a-Si0.9Sr0.1O1.9/gallium nitride gate stack
functional: dielectric-dependent PBE0
remark: a learned potential made the glass
calculated gate dielectric bandgap: 8.52 eV

lanthanum monosulfide (100) (Fm-3m)/ruthenium aluminide (110) (Pm-3m) interface, fit 2
functional: r²SCAN+rVV10
work of interfacial separation: 2.34 J m⁻²
minimum distance across the interface d_min: 2.49 Å
Φ(LaS) − Φ(RuAl): -2.80 eV